First-principles data

[DFT (r2SCAN)] tetragonal Ti3Pd5 (P4/mmm, No. 123), (110) in-plane biaxial strain of -0.8%: mean atomic volume = 15.2 Å³/atom
[DFT-LDA] orthorhombic Na2PbI4 (Cmmm, No. 65), (001) in-plane biaxial strain of +1.2%: mean atomic volume = 35.7 Å³/atom
[DFT (r2SCAN)] monoclinic CaTlSbBr2Cl4 (C2, No. 5): mean atomic volume = 34.1 Å³/atom
[MACE-MPA-0 (machine-learned potential)] rhombohedral Ti2GeC (R3m, No. 160): mean atomic volume = 13.4 Å³/atom
[DFT (PBEsol)] cubic Rh3Co (Pm-3m, No. 221): mean atomic volume = 12.9 Å³/atom
[optPBE-vdW] monoclinic YScCu2Te4 (P2/m, No. 10): mean atomic volume = 28.0 Å³/atom
[Stillinger-Weber (force field)] tetragonal Cd4SeTe3 (I-42m, No. 121): mean atomic volume = 32.3 Å³/atom
[DFT (PBEsol)] orthorhombic ZrTiIr (Imma, No. 74): mean atomic volume = 17.1 Å³/atom
[optB86b-vdW] CuAgP (F-43m): mean atomic volume = 16.1 Å³/atom
[N12] rhombohedral KLaSSe (R3m, No. 160): mean atomic volume = 29.9 Å³/atom
[DFT (r2SCAN)] tetragonal NbVO5 (P4/nmm, No. 129), under 6 GPa: mean atomic volume = 12.7 Å³/atom
[DFT (r2SCAN)] AgAl4 (C2/m): mean atomic volume = 16.3 Å³/atom